Simulation summary

Task: estimate the LAK on r²SCAN geometries result for an O atom (bonded to 2 In and 1 Ga; 3.93 Å from the defect) at interstitial H (charge +1; as a hydroxyl; nearest metals Zn at 2.3 Å, Zn at 2.3 Å, Zn at 2.5 Å, In at 2.6 Å and Ga at 2.9 Å) in amorphous InGaZnO₄ (a-InGaZnO₄) (remark: such values missed their lab check; a learned potential made the glass).
Answer: C_Q(¹⁷O) 3.33 MHz